First-principles data

Crystal  Symmetry  Method  Enthalpy of formation [eV/atom]
Zn2Cd2S3Se  Pmm2  DFT-HSE06  -0.8
BiPtS  P213, #198  PET-MAD-S 1.6 (machine-learned potential)  -0.4